DFT results

MoMn2B4 (Immm, No. 71), (130) facet
functional: r2SCAN
surface energy γ: 2.4 J/m^2

MnZn2As2 (P42/nmc, No. 137)
functional: r2SCAN
total magnetic moment per atom: 0.0 μB/atom

CuInSnGeAs4 (I-4, No. 82)
functional: HSE06 with spin-orbit coupling
computed bandgap: 0.2 eV

Al2Ti2O7 (P1)
functional: r2SCAN
incompressibility: 169 GPa

Re3Al (Pm-3n), (210) surface
functional: PBEsol
WF: 4.7 eV

LiCaSi2 (Pnma)
functional: r²SCAN+rVV10
shear modulus: 36 GPa
E: 88 GPa

LiGa4GeSb3 (P-42m, No. 111)
functional: r²SCAN+D4
density ρ: 5.41 g/cc

Zn3Sb2As4 (P21/c, No. 14)
functional: r²SCAN+rVV10
atomic volume: 25 A^3/atom